{"compound": "TiNb3Li4", "space_group": "Im-3m", "method": "SevenNet-0 (machine-learned potential)", "remark": "doubtful: the cell and its end members may not have kept one structure", "E_mix (ref. NbLi and TiLi, both Pm-3m) [meV/atom]": 6.086}